Simulation summary

r²SCAN run on Ba2 Cu1 Ga4 Ir1 in Amm2, keeping the Ba2IrCuAl4 lattice finished: D(E) averaged from about 0.2 eV below to about 0.2 eV above EF = 0.521 states/eV per atom
r2SCAN+rVV10 run on Se3 Te1 Ti1 Zr1 in Cm finished: unit-cell parameter a = 14.13 Å, unit-cell edge length b = 3.729 Å, cell parameter along the c axis = 6.469 Å, calculated density = 5.490 g/cm^3, mean nearest-neighbour distance = 2.625 Å, β angle of the conventional unit cell = 116.7 °